First-principles data

| crystal | system | functional | remark | Y 3d5/2 binding energy shift relative to the substrate peak [eV] |
|---|---|---|---|---|
| hydroxylated bixbyite Y2O3(111), with 3.1 bridging OH per nm² | surface Y atom (bonded to 5 O, and to S of the adsorbate; 1.5 Å below the adsorbate-free surface's top heavy atom; one of 3 alike) beside the adsorbed product of the step OH* + EtSH → SEt* + H2O, coverage 0.52 per nm² | HSE06 ΔSCF on r2SCAN+rVV10 geometries | its lab check passed, but had no case like this; the product may have lower forms; less sure for a transition metal in a compound | 0.25 |